DFT results

Within HSEsol, a (0 1 0)-oriented GaN6Sc5 surface in C2/m (9.4 Å thick) is found to have a theoretical smallest direct gap of 2.152 eV. a (0 0 1)-oriented Cs3FH2 surface in Immm (19.6 Å thick) was studied in HSE (remark: doubtful), where its theoretical smallest direct gap equals 3.441 eV.